With r2SCAN+D3(BJ), we obtain for a substitutional As impurity at the S site in ordered InSe$_{0.75}$S$_{0.25}$ (P6$_{3}$mc) (1 out of 6) a ΔE$_{sub}$ of 1.8 eV.
With mBEEF, we obtain for a neutral Zr antisite on the Ga site in GaRhFeZr (F$\bar{4}$3m) (32 atoms/cell) a D(E) averaged from about 0.4 eV below to about 0.4 eV above E$_{F}$ of 0.528 states/eV per atom.